Calculated properties

| Formula | Case | Functional | Remark | Result |
|---|---|---|---|---|
| SiO₂(101) surface (α-cristobalite) bearing 4.9 OH/nm² as single silanols | reaction O-SiMe3* + NH3 → O-H* + SiMe3(NH2) (inhibitor's displacement; following O-H* + SiMe3(NMe2) → O-SiMe3* + HNMe2; the grafted Si is bonded to one O of the surface), in-plane supercell area 1.63 nm² | ωB97M-V//r²SCAN+rVV10 with a CCSD(T) cluster correction | not checked against measurements; a higher saddle may lie on the way | activation energy from the adsorbed state 1.76 eV; transition-state energy relative to the separated reactants 1.11 eV; ΔE‡_rev (adsorbed products) 0.82 eV; energetic span of the reaction path, desorption included (largest rise from any state to a later one) 1.76 eV |
| InGaZnO₄ with an amorphous structure | O atom (bonded to 3 In and 1 Zn; to 2 In and 1 Zn without the defect; 2.65 Å from the defect) at an O vacancy holding two H (charge 0; as two H on metals; the missing O was bonded to 2 In and 1 Zn; nearest metals In at 2.0 Å, In at 2.4 Å, Zn at 3.2 Å, Ga at 3.3 Å and Ga at 3.6 Å) | LAK on r²SCAN geometries | such values missed their lab check; a learned potential made the glass | ¹⁷O QCC (C_Q) 2.14 MHz |
| Ru(0001), with a quarter layer of O in hcp hollows (2×2) | F atom (bonded to Ru of the surface; one of 2 alike) of reacted XeF2 (split into Xe (on Ru) and 2 × F (on Ru)), coverage 0.99 per nm² | r²SCAN+rVV10 | other products may be lower | F–Ru bond length to the surface 1.92 Å; z coordinate relative to the highest non-hydrogen atom of the slab without adsorbate 0.7 Å |